RuPtO4 (space group P21/c), (010) surface, 4.5 Å film by TM (remark: doubtful: it includes the strain energy of another functional's geometry) -> surface energy per unit area 1.68 J/m2
TiTaMo₃ (space group Fmm2, no. 42), (010) face, film 4.5 angstroms in thickness by DFT (PBEsol) -> calculated band gap Eg 0.00 eV
V2WFe (space group Fm-3m) by HSE06 hybrid DFT -> D(E) averaged from about 0.4 eV below to about 0.4 eV above EF 0.245 states/eV per atom
BaPtIrGe₂ (space group I-4m2, no. 119) by r²SCAN+SOC -> D(E) averaged from about 0.4 eV below to about 0.4 eV above EF 0.413 states/eV per atom
Y₃Cu₄Zn₂ (space group C2/m, no. 12), (010) face, film 8.5 angstroms in thickness by r²SCAN+rVV10 -> D(E) averaged from about 0.2 eV below to about 0.2 eV above EF 0.644 states/eV per atom
ordered Hf₀.₅Zr₀.₅Zn₂ (space group F-43m, no. 216), Y dopant on a Hf site (YHf), 1 in every 4 substituted by r²SCAN+rVV10 -> substitution energy -0.08 eV
TiCoAl4, (010) film, about 10 Å thick (on the ordered crystal's own axes) by r2SCAN meta-GGA -> calculated band gap Eg 0.00 eV
YAg₆Al₄ (space group P-6m2, no. 187) by r2SCAN meta-GGA -> a-axis lattice constant 7.378 Å, lattice constant c 4.234 Å
NbMoSe₄, neutral Se vacancy defect (VSe) (next to 2 Mo and 1 Nb) in a sheet, simulation box of 36 atoms by r2SCAN meta-GGA -> D(E) averaged from about 0.4 eV below to about 0.4 eV above EF 0.450 states/eV per atom
Zr2S3 (space group P-31c), neutral S interstitial, 40-atom cell, S-rich by SevenNet-0 (machine-learned potential) (remark: doubtful) -> E_form 1.08 eV
Ba₄SrGaAl₅ (space group P-6m2, no. 187), neutral Ba vacancy defect (VBa) (14-fold site), 33-atom host supercell, chemical potentials taken from the elemental phases by r²SCAN+D4 -> E_form 1.66 eV
Si₂GeO₆ (space group Cm, no. 8) by DFT (PBEsol) -> calculated band gap Eg 3.96 eV
TiSiO₄ (space group P-42₁m, no. 113), neutral Ti-on-Si antisite (TiSi), 48-atom host supercell, chemical potentials taken from the elemental phases by MACE-MPA-0 (machine-learned potential) -> E_form -1.18 eV
Ga2SbBi (space group P-4m2), Ge substituting for Bi, 1 in 8 by r2SCAN meta-GGA -> a-axis lattice constant 4.370 Å, lattice constant c 6.244 Å, average distance from the impurity site to the 4 nearest atoms 2.463 Å, relative change in mean atomic volume -2.307 %
CaTiN₂ (space group Pmmn, no. 59), (100) face, film 5.4 angstroms in thickness by optB88-vdW (remark: doubtful: it includes the strain energy of another functional's geometry) -> surface energy per unit area 1.52 J/m2
D03 WTa₃ by r2SCAN meta-GGA -> D(E) averaged from about 0.4 eV below to about 0.4 eV above EF 1.031 states/eV per atom
Co₃PdFe (space group Cmcm, no. 63) by DFT (PBEsol) -> atomic volume 11.6 Å³/atom
RbCaCO₃F (space group P-6m2, no. 187), (11-20) face, film 10.2 angstroms in thickness by HSE12 -> ionization potential 7.02 eV
SrZnC₂N₄ (space group P2₁/m, no. 11), neutral C-on-Zn antisite (CZn), 32-atom host supercell, chemical potentials taken from the elemental phases by MACE-MPA-0 (machine-learned potential) -> E_form 2.59 eV
ScInS₂ (space group R-3m, no. 166), Cd dopant on an In site (CdIn), 1 in every 7 substituted by r2SCAN meta-GGA (remark: doubtful: the cell's symmetry or starting geometry may have kept it from a lower structure) -> average distance from the impurity site to the 6 nearest atoms 3.090 Å
Ba₂BiTaO₆ (space group R-3, no. 148), Zn dopant on a Bi site (ZnBi), 1 in every 4 substituted by DD-RSH-CAM -> calculated energy of the lowest unoccupied state relative to the highest occupied state 0.000 eV
chalcopyrite CuBSe₂, Pd dopant on a Cu site (PdCu), 10% Pd doping by DD-RSH-CAM (remark: doubtful) -> calculated maximum bandgap in the neighbourhood of the Fermi energy 1.484 eV
La₄Al₂O (space group I4/mmm, no. 139) by vdW-DF-cx -> D(E) averaged from about 0.4 eV below to about 0.4 eV above EF 0.997 states/eV per atom
Ga7AlP4As4 (space group R3m), neutral Ga-on-P antisite (site 4 of 4), 48-atom cell by r2SCAN meta-GGA -> average nearest-neighbor outward relaxation at the defect site 0.058 Å, maximum host-atom displacement 0.079 Å